DFT results

compound	case	functional	remark	reactive adsorption energy from the gas (negative if exothermic) [eV]
tBuCOOH adsorbed on bare θ-TaN(0001), ending in Ta	coverage 1.12 per nm², reacted: split into C5H9 (on Ta), O (on Ta) and OH (on Ta), 2 C-O bonds opened	rev-vdW-DF2	the same calculation in r2SCAN+rVV10 missed its lab check; the surface is metastable, as it has a lower form; other products may be lower	-7.80
O2 on the bare NiAl(110) surface	coverage 1.08 per nm², reacted: split into 2 × O (on Al and Ni), 1 O-O bond opened	rev-vdW-DF2	the same calculation in r2SCAN+rVV10 missed its lab check	-6.51
AlCl3 on α-cristobalite SiO2 (101) with 4.9 OCH3 per square nanometre	coverage 0.61 per nm², reacted: split into AlCl2 (on O) and CH3Cl (with CH3 from the surface, unbound), 1 Al-Cl bond opened	HSE06-D3//r2SCAN+rVV10	not checked against measurements; counts from the monomer, though the vapour can be largely dimers; other products may be lower	-1.68
SiH3Cl on an otherwise clean Ir(111) surface	coverage 0.98 per nm², reacted: split into SiCl (on Ir) and 3 × H (on Ir), 3 Si-H bonds opened	r2SCAN+rVV10	this method missed its lab check	-3.78